Computed values

formula, system, theory, remark, result
In-Ga-O in the amorphous phase (In:Ga at. ratio 1:5), "Ga atom (bonded to 4 O; 3.35 Å from the defect) at an O vacancy (charge +2; the missing O was bonded to 3 Ga; nearest metals Ga at 1.9 Å, Ga at 2.2 Å, Ga at 2.8 Å, Ga at 3.0 Å and Ga at 3.3 Å)", DFT-r2SCAN, "not checked against measurements; a learned potential made the glass; includes a lasting rearrangement of the glass; without the cell's charged background, about 0.2 eV higher per unit of positive charge; with the core hole its sign may differ", "Ga 1s binding energy shift in the initial-state approximation, relative to the Ga mean in the pristine film -0.44 eV; Ga 1s binding energy shift without final-state effects, relative to the same atom in the absence of the defect -0.49 eV"
In-Zn-O in the amorphous phase (In:Zn at. ratio 1:1), "Zn atom (bonded to 4 O; 2.51 Å from the defect) at an O vacancy with one H 4.2 Å away (charge +1; as H on metal; the missing O was bonded to 3 In and 1 Zn; the metals nearest to the vacant site are In at 2.0 Å, In at 2.3 Å, In at 2.5 Å, Zn at 2.6 Å and Zn at 2.6 Å)", DFT-r2SCAN, such values missed their lab check; a learned potential made the glass, ⁶⁷Zn quadrupolar coupling constant C_Q 40.2 MHz; quadrupolar asymmetry 0.06
amorphous InGaZnO_x (In/Ga/Zn molar ratio 1/4/1), "O atom (bonded to 1 In, 1 Ga and 1 Zn at 1.80 to 2.20 Å), defect-free, melt-quenched sample 6", DFT-r2SCAN, such values missed their lab check; a learned potential made the glass, ¹⁷O quadrupole coupling constant (C_Q) -3.93 MHz; quadrupolar asymmetry 0.83
gas-phase silylation reaction Sc(N(CH3)2)3 + Si2H6 → Sc(N(CH3)2)2(SiH3) + SiH3N(CH3)2, -, r²SCAN-D4//ωB97X-D3(BJ), not checked against measurements, enthalpy of reaction at 298 K 48.5 kJ/mol
one oxygen atom introduced into the amorphous Ru80P20 structure, "one simulation cell, energetically preferred site, four Ru atoms at 1.99, 2.02, 2.03 and 2.08 Å, ZPE neglected", RPBE on rescaled r²SCAN geometries, not checked against measurements; a learned potential made the glass, energy change per atom on dissolving from triplet O2 gas into the most stable site -0.34 eV
In-Zn-O in the amorphous phase (In:Zn at. ratio 5:1), "O atom (neighbours Zn at 2.00 Å (which has 5 O), In at 2.09 Å (6 O), In at 2.12 Å (6 O); 2.66 Å from the defect) at an O vacancy (charge +2; the missing O was bonded to 4 In; nearest metals In at 2.0 Å, In at 2.5 Å, In at 2.9 Å, In at 3.0 Å and Zn at 3.2 Å)", HSE06 ΔSCF on r²SCAN geometries, "not checked against measurements; a learned potential made the glass; includes a lasting rearrangement of the glass; without the cell's charged background, about 0.2 eV higher per unit of positive charge", O 1s BE shift vs. mean O BE of the defect-free film -0.79 eV
clean β-Si3N4(0001) surface, "surface Si atom (bonded to 3 N, and to N of the adsorbate; 0.2 Å below the adsorbate-free surface's top heavy atom; Si-N 1.73 to 1.76 Å, Si-adsorbate N 1.85 Å) beside intact adsorbed Ta(NMe2)5, adsorbate coverage of 0.67 per nm²", r²SCAN on r²SCAN+rVV10 geometries, "the surface is metastable, as it has a lower form; at best metastable, as a reacted form is lower", "ground-state q_Bader(Si) 3.04 e; Q_Bader of Si (final state, incl. core-hole charge) 2.88 e"
NH3* → NH2* + H* on Rh(211) precovered with 5.6 Cl/nm², 1.07 nm² surface supercell, rev-vdW-DF2, "this method missed its lab check on clean surfaces' barriers; the barrier may be too high, as the path starts above the reactants' lowest state; the layer rearranges into a higher form than its reference, and a lower one may exist", "activation barrier relative to the adsorbed reactant 1.66 eV; reverse barrier referenced to the products adsorbed separately 1.03 eV; ΔΔE_TS (covered − clean, each vs. gas phase) 0.58 eV"